Computed values

## YSc2Al (110) surface [P4mm], 9.4 Å thin film
DFT (PBEsol) results
density of states within about 0.2 eV of the Fermi energy: 1.336 states/eV per atom

## Mg2La3In4 (010) surface [C2/m], 7.4 Å thin film
SG4 results
density of states within about 0.2 eV of the Fermi energy: 1.029 states/eV per atom